AuSn2S in R-3m; r²SCAN (remark: metallic, and in good metals electrons carry most of the heat); bulk over shear modulus: 2.81; longitudinal sound speed: 3.40 km/s; transverse sound speed: 1.67 km/s; mean sound speed: 1.87 km/s; Debye temperature: 197 K; minimum lattice thermal conductivity: 0.46 W/(m K)